Zr₂BCl₂ (P3̄m1, #164); r2SCAN+rVV10; transport spin polarization (negative if minority spins dominate): 0.0 %; vF (rms): 6.81 10⁵ m/s; smallest principal plasma frequency: 0.48 eV; ρλ figure of merit: 23.2 10⁻¹⁶ Ω m²; product of bulk resistivity and mean free path along the most favourable axis: 15.5 10⁻¹⁶ Ω m²; ħω_p (largest principal component): 4.65 eV
FeIr3 (P4/mmm); r2SCAN; transport spin polarization (negative if minority spins dominate): 0.0 %; smallest principal plasma frequency: 4.50 eV; ħω_p (largest principal component): 5.84 eV; ρλ figure of merit: 8.3 10⁻¹⁶ Ω m²; product of bulk resistivity and mean free path along the most favourable axis: 7.4 10⁻¹⁶ Ω m²; ρλ along the worst axis: 11.1 10⁻¹⁶ Ω m²
CsAu₂Zn (R3̄m, #166); r2SCAN+rVV10; transport spin polarization (negative if minority spins dominate): 0.0 %; vF (rms): 9.32 10⁵ m/s; smallest principal plasma frequency: 1.51 eV; ρλ figure of merit: 22.7 10⁻¹⁶ Ω m²; product of bulk resistivity and mean free path along the most favourable axis: 16.1 10⁻¹⁶ Ω m²; ρλ along the worst axis: 123.0 10⁻¹⁶ Ω m²
CeNiBe (P-62m); PBE; transport spin polarization (negative if minority spins dominate): 0.0 %
Tc₃Fe₂RuGe₂ (P4̄m2, #115); r2SCAN; transport spin polarization (negative if minority spins dominate): 49 %; smallest principal plasma frequency: 3.97 eV; ħω_p (largest principal component): 4.36 eV; ρλ figure of merit: 11.0 10⁻¹⁶ Ω m²; product of bulk resistivity and mean free path along the most favourable axis: 10.5 10⁻¹⁶ Ω m²; ρλ along the worst axis: 12.0 10⁻¹⁶ Ω m²
ZrNiP (Pnma, #62); PBEsol; transport spin polarization (negative if minority spins dominate): 0.0 %
ScCrC2 (P63/mmc); r2SCAN+rVV10; transport spin polarization (negative if minority spins dominate): 0.0 %; vF (rms): 3.61 10⁵ m/s; smallest principal plasma frequency: 2.87 eV; ρλ figure of merit: 15.4 10⁻¹⁶ Ω m²; product of bulk resistivity and mean free path along the most favourable axis: 13.2 10⁻¹⁶ Ω m²; ρλ along the worst axis: 23.5 10⁻¹⁶ Ω m²
Li₆MgO (R3̄m, #166); r2SCAN+rVV10; transport spin polarization (negative if minority spins dominate): 0.0 %; vF (rms): 6.25 10⁵ m/s; smallest principal plasma frequency: 0.40 eV; ρλ figure of merit: 19.2 10⁻¹⁶ Ω m²; product of bulk resistivity and mean free path along the most favourable axis: 12.9 10⁻¹⁶ Ω m²; ρλ along the worst axis: 922.3 10⁻¹⁶ Ω m²
Ta₃AlC₂ MAX phase; r2SCAN; transport spin polarization (negative if minority spins dominate): 0.0 %; smallest principal plasma frequency: 1.57 eV; ħω_p (largest principal component): 1.83 eV; ρλ figure of merit: 79.8 10⁻¹⁶ Ω m²; product of bulk resistivity and mean free path along the most favourable axis: 74.2 10⁻¹⁶ Ω m²; ρλ along the worst axis: 93.8 10⁻¹⁶ Ω m²
YTh₂Pd₂ (R3̄, #148); r2SCAN; transport spin polarization (negative if minority spins dominate): -4 %; smallest principal plasma frequency: 2.14 eV; ħω_p (largest principal component): 2.18 eV; ρλ figure of merit: 23.7 10⁻¹⁶ Ω m²; product of bulk resistivity and mean free path along the most favourable axis: 23.6 10⁻¹⁶ Ω m²; ρλ along the worst axis: 23.7 10⁻¹⁶ Ω m²
PdBe₄Zn (P6₃mc, #186); r2SCAN; transport spin polarization (negative if minority spins dominate): 0.0 %
YZn₁₀Al₂ (Immm, #71); r2SCAN+rVV10; transport spin polarization (negative if minority spins dominate): 0.0 %; vF (rms): 8.95 10⁵ m/s; smallest principal plasma frequency: 4.64 eV; ρλ figure of merit: 17.5 10⁻¹⁶ Ω m²; product of bulk resistivity and mean free path along the most favourable axis: 13.4 10⁻¹⁶ Ω m²; ρλ along the worst axis: 21.6 10⁻¹⁶ Ω m²
CuTh2Te6 (P21/m); r2SCAN+rVV10; transport spin polarization (negative if minority spins dominate): 0.0 %; vF (rms): 11.75 10⁵ m/s; smallest principal plasma frequency: 0.29 eV; ρλ figure of merit: 43.6 10⁻¹⁶ Ω m²; product of bulk resistivity and mean free path along the most favourable axis: 14.6 10⁻¹⁶ Ω m²; maximum plasma energy ħω_p: 6.30 eV
SrPdBi (Pnma, #62); r2SCAN+rVV10; transport spin polarization (negative if minority spins dominate): 0.0 %; vF (rms): 4.36 10⁵ m/s; smallest principal plasma frequency: 2.56 eV; ρλ figure of merit: 21.6 10⁻¹⁶ Ω m²; product of bulk resistivity and mean free path along the most favourable axis: 13.8 10⁻¹⁶ Ω m²; ρλ along the worst axis: 33.6 10⁻¹⁶ Ω m²
Y₅RuGa (P1̄, #2); r2SCAN; transport spin polarization (negative if minority spins dominate): 0.0 %; smallest principal plasma frequency: 1.04 eV; ħω_p (largest principal component): 1.80 eV; ρλ figure of merit: 40.9 10⁻¹⁶ Ω m²; product of bulk resistivity and mean free path along the most favourable axis: 31.6 10⁻¹⁶ Ω m²; ρλ along the worst axis: 75.0 10⁻¹⁶ Ω m²
LaPtSi (I41md); r2SCAN+rVV10; transport spin polarization (negative if minority spins dominate): 0.0 %